| Formula | Symmetry | Functional | Volume [Å³/atom] |
|---|---|---|---|
| Y<sub>4</sub>GaC<sub>2</sub>Bi | P-6m2 | r2SCAN | 22 |
| pyrochlore Lu<sub>2</sub>Mn<sub>2</sub>O<sub>7</sub> | - | r2SCAN+U | 11 |
| BaSrCa2In4 | R-3m | r2SCAN | 32 |
| MgTaV2O6 | P1 | r2SCAN+U | 11 |
| VCoRhZn | P4mm | r2SCAN | 13 |
| Cs<sub>2</sub>CuBr<sub>2</sub>Cl<sub>2</sub> | Cmce | r2SCAN+U+rVV10 | 33 |
| LuO(NO3) | Aem2 | r2SCAN+rVV10 | 12 |
| Ba2LaGaS5 | Cmc2_1 | r2SCAN+rVV10 | 27 |
| Ca<sub>3</sub>Ce<sub>2</sub>PaP<sub>6</sub> | C2/m | r2SCAN | 25 |
| TiNbTe<sub>4</sub> | P2/m | r2SCAN+rVV10 | 27 |
| C<sub>8</sub>H<sub>12</sub>Br<sub>4</sub>CuN<sub>6</sub> | P2<sub>1</sub>/c | r2SCAN+rVV10 | 11 |
| Ag<sub>8</sub>P | I4/mmm | r2SCAN | 17 |
| YRhGa<sub>2</sub> | Cmcm | r2SCAN | 18 |
| Cm(CO3)2 | Cc | r2SCAN | 12 |
| Sc<sub>4</sub>MnGa<sub>3</sub> | R-3m | r2SCAN | 19 |
| AuTe2S | P-1 | r2SCAN+rVV10 | 27 |